Simulation summary

Formula	System	Theory	Remark	ΔE_removal at the most favorable site found, with any ligands drawn from the surface [eV]
rearranged form of amorphous SiO2 with OH, after adsorbing 2.8 HCl per nm²	removal of one surface atom as H2O(g), 1.45 nm² cell	RPBE//r2SCAN+rVV10	not checked against measurements; a rebuilt layer, which a real surface needn't reach; an upper bound; one patch of a glass that a learned potential made	0.49
initially bare Si0.5Ge0.5(100), with buckled dimers (p(2×2)), after adsorbing 3.3 HCl per nm²	removal of one surface atom as SiCl(g), A = 1.23 nm² per surface cell	r2SCAN+rVV10	not checked against measurements; an upper bound; one random arrangement of the alloy	5.77
originally adsorbate-free NiSi(010) (space group setting Pnma, shortest cell edge b) after an uptake of 10.6 F atoms/nm²	removal of one surface atom as NiF2(g), A = 1.13 nm² per surface cell	r2SCAN+rVV10	not checked against measurements; a rebuilt layer, which a real surface needn't reach; an upper bound; the starting surface has a lower form	5.15
initially clean Al(111) after adsorption of 21.8 F atoms per nm²	removal of one surface atom as Al(g), A = 0.83 nm² per surface cell	RPBE//r2SCAN+rVV10	not checked against measurements; a rebuilt layer, which a real surface needn't reach; an upper bound	3.98
initially clean Mo(110) after adsorption of 4.8 Cl atoms per nm²	removal of one surface atom as Mo(g), A = 0.84 nm² per surface cell	RPBE//r2SCAN+rVV10	not checked against measurements; an upper bound	6.37
pristine InP(110) after adsorption of 6.1 HCl/nm²	removal of one surface atom as InCl3(g), A = 1.47 nm² per surface cell	RPBE//r2SCAN+rVV10	not checked against measurements; a rebuilt layer, which a real surface needn't reach; an upper bound	1.58
Cl-covered Si(100) at 13.5 Cl atoms/nm², starting from the clean p(2×2) buckled-dimer surface	removal of one surface atom as SiCl3(g), A = 1.18 nm² per surface cell	rev-vdW-DF2//r2SCAN+rVV10	not checked against measurements; a rebuilt layer, which a real surface needn't reach; an upper bound	2.36
initially clean Pt(111) after adsorption of 15.0 O atoms per nm²	removal of one surface atom as Pt(g), A = 0.80 nm² per surface cell	RPBE//r2SCAN+rVV10	not checked against measurements; a rebuilt layer, which a real surface needn't reach; an upper bound; r2SCAN+rVV10's magnetism here may be an artefact	5.31
pristine MgO(100) after adsorption of 5.7 HCl/nm²	removal of one surface atom as MgCl2(g), A = 1.41 nm² per surface cell	HSE06//r2SCAN+rVV10	not checked against measurements; a rebuilt layer, which a real surface needn't reach; an upper bound	2.36
Br-substituted m-ZrO₂(-111), initially bare, with 1.5 O per nm² removed and 2 Br added for each	removal of one surface atom as ZrBr4(g), A = 1.33 nm² per surface cell	rev-vdW-DF2//r2SCAN+rVV10	not checked against measurements; an upper bound	7.70
initially bare GaAs(110), after adsorbing 1.5 Cl per nm²	removal of one surface atom as GaCl(g), 1.35 nm² cell	rev-vdW-DF2//r2SCAN+rVV10	not checked against measurements; an upper bound	1.93
O/RuAl(110) with 4.0 O atoms nm⁻² adsorbed on the originally clean surface	removal of one surface atom as Ru(g), A = 1.00 nm² per surface cell	rev-vdW-DF2//r2SCAN+rVV10	not checked against measurements; an upper bound; r2SCAN+rVV10's magnetism here may be an artefact; this coverage is unstable against its neighbours, or a lower structure was missed	7.32
pristine monoclinic HfO₂(-111) slab after adding 1.5 HF per nm² as adsorbate	removal of one surface atom as H2O(g), A = 1.31 nm² per surface cell	rev-vdW-DF2//r2SCAN+rVV10	not checked against measurements; an upper bound	2.18
initially bare Ni(111), after adsorbing 6.4 S per nm²	removal of one surface atom as Ni(g), 0.62 nm² cell	rev-vdW-DF2//r2SCAN+rVV10	not checked against measurements; an upper bound; its electronic state is in doubt	5.53
HF/hydroxylated Y₂O₃(111) (bixbyite, 4.1 HF per nm² adsorbed on a surface with 3.1 bridging OH per nm²)	removal of one surface atom as YF3(g), A = 1.94 nm² per surface cell	HSE06//r2SCAN+rVV10	not checked against measurements; an upper bound	5.28
pristine GaN(10-10) after adsorption of 9.1 HCl/nm²	removal of one surface atom as NH3(g), A = 0.99 nm² per surface cell	RPBE//r2SCAN+rVV10	not checked against measurements; a rebuilt layer, which a real surface needn't reach; an upper bound	-0.13
initially bare Ge(100), with buckled dimers (p(2×2)), after adsorbing 1.6 Cl per nm²	removal of one surface atom as GeCl2(g), 1.28 nm² cell	r2SCAN+rVV10	not checked against measurements; an upper bound	3.84
β-Si3N4(0001) with 6.0 NH2 and 6.0 NH per nm², after adsorbing 2.7 HF per nm²	removal of one surface atom as NH3(g), 1.50 nm² cell	RPBE//r2SCAN+rVV10	not checked against measurements; an upper bound	0.09
(111)-oriented bixbyite In₂O₃ fluorinated to 3.4 bridging F per nm² and then covered with 3.4 adsorbed HF per nm²	removal of one surface atom as H2O(g), A = 1.78 nm² per surface cell	RPBE//r2SCAN+rVV10	not checked against measurements; a rebuilt layer, which a real surface needn't reach; an upper bound	0.70
initially bare Cu(111), after adsorbing 18.2 F per nm²	removal of one surface atom as CuF(g), 0.66 nm² cell	RPBE//r2SCAN+rVV10	not checked against measurements; a rebuilt layer, which a real surface needn't reach; an upper bound	1.70
initially bare AlN(10-10), after replacing 3.2 N per nm² by 3 Cl each	removal of one surface atom as AlCl3(g), 0.93 nm² cell	r2SCAN+rVV10	not checked against measurements; an upper bound	3.62
initially bare diamond(100), with symmetric dimers (2×1), after adsorbing 7.9 H per nm²	removal of one surface atom as CH2(g), 1.01 nm² cell	rev-vdW-DF2//r2SCAN+rVV10	not checked against measurements; an upper bound; r2SCAN+rVV10's magnetism here may be an artefact	10.31
rearranged OH-bearing amorphous InGaZnO₄ surface at an adsorbed HF coverage of 3.4 nm⁻²	removal of one surface atom as GaF3(g), A = 1.16 nm² per surface cell	RPBE//r2SCAN+rVV10	not checked against measurements; a rebuilt layer, which a real surface needn't reach; an upper bound; one patch of a glass that a learned potential made	2.34
initially clean amorphous Al₂O₃ after adsorption of 14.4 HCl/nm²	removal of one surface atom as AlCl3(g), A = 1.11 nm² per surface cell	r2SCAN+rVV10	not checked against measurements; a rebuilt layer, which a real surface needn't reach; an upper bound; one patch of a glass that a learned potential made	1.66
Ir(111), with a quarter layer of O in fcc hollows (2×2), after adsorbing 15.7 Cl per nm²	removal of one surface atom as IrCl3(g), A = 1.02 nm² per surface cell	r2SCAN+rVV10	not checked against measurements; a rebuilt layer, which a real surface needn't reach; an upper bound; r2SCAN+rVV10's magnetism here may be an artefact	2.83
initially bare TiN(100), after adsorbing 2.8 Cl per nm²	removal of one surface atom as TiCl(g), 0.71 nm² cell	rev-vdW-DF2//r2SCAN+rVV10	not checked against measurements; an upper bound	8.03
monolayer MoS2, after adsorbing 5.7 F per nm²	removal of one surface atom as SF4(g), 1.40 nm² cell	HSE06//r2SCAN+rVV10	not checked against measurements; a rebuilt layer, which a real surface needn't reach; an upper bound	0.92
originally bare (10-10) face of wurtzite-type ZnO after uptake of 4.5 HCl molecules per square nanometer	removal of one surface atom as ZnCl2(g), A = 1.34 nm² per surface cell	HSE06//r2SCAN+rVV10	not checked against measurements; an upper bound	2.62
previously adsorbate-free (110) face of rutile-structure TiO₂ in which 2 bromine atoms take the place of each of 1.7 oxygen atoms per nm²	removal of one surface atom as TiBr4(g), A = 1.15 nm² per surface cell	HSE06//r2SCAN+rVV10	not checked against measurements; a rebuilt layer, which a real surface needn't reach; an upper bound; sensitive to the slab's thickness	2.65
rearranged bare β-Ga₂O₃(010) after 2-for-1 replacement of oxygen by chlorine (5.1 O replaced per nm²)	removal of one surface atom as GaCl3(g), A = 1.37 nm² per surface cell	RPBE//r2SCAN+rVV10	not checked against measurements; a rebuilt layer, which a real surface needn't reach; an upper bound	0.20